DFT results

Gd2La2O3N (space group Pm) / DFT-PBEsol (remark: doubtful: the cell and its end members may not have kept one structure) / ΔH_mix relative to GdLaO2 (R-3m) and GdLaN2 (R-3m) -57.09 meV/atom